First-principles data

DFT-HSE06 run on Au6NiPd (100) (space group No. 139), film thickness 10.1 Å finished: work function = 5.10 eV
SevenNet-0 (machine-learned potential) run on ordered Mo0.5W0.5Rh2 (space group No. 2) finished: volume = 14.7 Å³ per atom